First-principles data

| compound | symmetry | system | observed | method | remark | result |
|---|---|---|---|---|---|---|
| Zr$_5$Te$_6$ | P$\bar{3}$m1, no. 164 | Y at the Zr position (site 1 of 4), on 1 of 15 sublattice sites | - | r2SCAN | - | N(E) within ~0.4 eV of E$_F$ 0.605 states/eV per atom |
| MgNi$_3$(0001) | P6$_3$/mmc, no. 194 | 6.2 Å thick | - | HSE06 | doubtful: it includes the strain energy of another functional's geometry | surface energy 1.2 J/m^2 |
| HfNi$_2$Si$_2$ | I4/mmm, no. 139 | Mg at the Hf position, on 1 of 5 sublattice sites | - | PBEsol | - | N(E) within ~0.4 eV of E$_F$ 0.541 states/eV per atom |
| SrGeV2O8 | P-3 | neutral V vacancy, 36-atom cell | - | HSE06 | - | theoretical max. energy gap near E$_F$ 2.247 eV; theoretical gap between the highest occupied and lowest unoccupied levels 2.247 eV; total spin moment m$_s$ of the cell 1 μB; largest local spin magnetic moment μ$_{spin}$ 0.584 μB |
| NiNbO4 | C2/m | (100) surface, 11.4 Å film | - | r2SCAN+rVV10 | - | net magnetic moment μ 0.2 μB per atom |
| Rb$_2$PdO$_2$(010) | Immm, no. 71 | 12.3 Å thick | - | HSE06 | - | theoretical electronic band gap 1.6 eV |
| LaRh2Cu4 | I4/mmm | neutral Rh-on-Cu antisite, 28-atom cell | - | r2SCAN | - | average displacement of first-nearest-neighbor atoms away from the defect site 0.022 Å; largest host-atom relaxation distance 0.046 Å |
| MoPt$_5$Cu$_4$ | P4/mmm, no. 123 | Pd at the Pt position (site 2 of 3), Pd doping level: 10% | - | r2SCAN+SOC | - | N(E) within ~0.4 eV of E$_F$ 0.801 states/eV per atom |
| Cs$_2$MgBr$_4$(100) | I4/mmm, no. 139 | 5.4 Å thick | - | r2SCAN | - | ionization energy 5.8 eV |
| D024 TiPd3 | P63/mmc | Au substituting for Pd (site 1 of 2), 8.33% Au | - | r2SCAN | - | unit-cell parameter a 5.518 Å; c-axis lattice parameter 9.076 Å; ⟨d⟩ from the doped site to its 12 NNs 2.779 Å; relative change in volume per atom 1.235 % |
| Zn2NH | Fddd | - | - | HSE06 | - | unit-cell parameter a 5.699 Å; b lattice parameter 5.698 Å; c-axis lattice parameter 10.26 Å; D$_{calc}$ 5.809 g cm⁻³; mean NN distance 2.053 Å; mean nearest-neighbour (NN) distance of hydrogen for a coordination number of 4 2.053 Å |
| nickel(110) | - | 4.9 Å thick | Ni (Fm-3m): mean surface energy = 2.28 J/m² | EAM (force field) | - | surface energy 2.1 J/m^2 |
| BaCuSi | P2$_1$3, no. 198 | - | - | r2SCAN+SOC | - | theoretical electronic band gap 0.0 eV |
| Pb7SnSe8 | P-1 | - | - | HSE06 | - | theoretical max. energy gap near E$_F$ 0.639 eV; theoretical gap between the highest occupied and lowest unoccupied levels 0.639 eV |
| HfNb$_2$WC$_4$ | Cm, no. 8 | - | - | r2SCAN | - | E$_f$ -0.6 eV atom⁻¹ |
| MgFeF4 | C2/c | - | - | r2SCAN+rVV10 | doubtful | electron band mass 5.88 m0 |
| Zr$_2$TiSe$_6$ | P$\bar{3}$m1, no. 164 | vanadium at the Zr position, on 1 of 8 sublattice sites | - | HSE06+D3(BJ) | doubtful: the k-mesh, or the interpolation on it, may be too coarse | theoretical gap between the highest occupied and lowest unoccupied levels 0.098 eV |
| Ca$_4$PBr$_5$(010) | C2/m, no. 12 | 6.2 Å thick | - | PBEsol | - | ionization energy 4.0 eV |
| Al4Hf2NbC6 | R-3m | Zr substituting for Hf, 1 in 8 | - | SevenNet-l3i5 (machine-learned potential) | - | substitutional energy 0.3 eV |
| RbNiBr3 | P63/mmc | (11-20) surface, 10.9 Å film | - | PBEsol+DMFT | not the ground state | largest local d moment surviving at long times in the paramagnet 1.885 μB; max. d-shell μ$_{inst}$ 1.917 μB |
| ScInS$_2$ | - | (11$\bar{2}$0) surface slab, ~7 Å thick, indexed on the ordered crystal's axes, outermost S replaced by Te | - | PBEsol | - | mean NN distance 2.679 Å; geometric thickness (center to center of the outermost atoms) 6.509 Å; substituent–host NN distance in the slab 2.772 Å |
| HfGe3O8 | C2/m | Si substituting for Ge (site 2 of 2), 1 in 9 | - | HSE06 | - | theoretical max. energy gap near E$_F$ 4.062 eV; theoretical gap between the highest occupied and lowest unoccupied levels 4.062 eV |
| Pd$_4$Pt$_4$Sn | I4/mmm, no. 139 | - | - | SevenNet-l3i5 (machine-learned potential) | - | elastic stiffness constant C$_{44}$ 59.36 GPa; highest zone-center phonon frequency of the computed cell 161.2 cm^-1; formation energy referenced to the I4/mmm phases of Pd$_8$Sn and Pt$_8$Sn -18.38 meV per atom; Poisson's ratio from the Hill-averaged bulk and shear moduli 0.390; longitudinal wave speed c$_L$ in a polycrystal 4.010 km s⁻¹; polycrystalline shear wave velocity 1.706 km s⁻¹ |
| Ag$_4$Al$_3$ | Fmmm, no. 69 | - | - | PBEsol | - | N(E) within ~0.4 eV of E$_F$ 0.263 states/eV per atom |